Computed values

Ag1 In2 Li1 Se8 Sn2 (#44); DFT-HSE06; calculated lowest direct band-gap energy E_dir: 1.079 eV
RhC6N6H3 (#162), +2.4% equibiaxial strain in (0001); DFT-HSE06; cell parameter a: 6.874 Å; unit-cell edge length c: 5.498 Å; mass per unit volume: 1.934 g/cm³; average nearest-neighbour interatomic distance: 1.224 Å; shortest center-to-vertex distance in the C coordination polyhedron: 1.149 Å; maximum first-shell bond length around carbon: 1.149 Å [measured: unstrained RhC6N6H3 (trigonal, P-31m): a = 6.56, c = 5.89 Å]
C10H8I2N2Pt (#15), at 1.5 GPa; DD-r2SCANH; calculated band gap E_g: 3.24 eV
P2 Pb2 Ra1 (#164); DFT-r2SCAN; calculated band gap E_g: 0.34 eV
MnFe5Ni (R3m); MACE-MPA-0 (machine-learned potential); average volume per atom: 11.4 A^3/atom
C5 Pb1 Si4 (#8); GFN1-xTB (tight binding) (remark: without LO-TO splitting); highest optical phonon frequency at Γ: 838 cm⁻¹
scheelite hafnium germanate, -1.2% equibiaxial strain in (110); PET-OMAD-S (machine-learned potential); strain energy E_s: 3.063 meV/atom; mean in-plane stress σ_∥ (positive = tensile): -4.067 GPa
Al1 As1 In2 P2 (#156); DFT (LDA); E_f: -0.29 eV per atom
Pt1 S6 Zr2 (#164); revTPSS (remark: doubtful: it includes the strain energy of another functional's geometry); E_f: -1.15 eV per atom
PbZn4S5 (I-4m2); DFT-HSE06; calculated band gap E_g: 1.89 eV
C6H4ClNO2 (#2); r2SCAN+rVV10; electron effective mass: 1.61 m0
C18H12N4 (#2), at 1 GPa; HSE06+D3(BJ) (remark: doubtful); directionally averaged hole effective mass (harmonic mean): 0.627 m0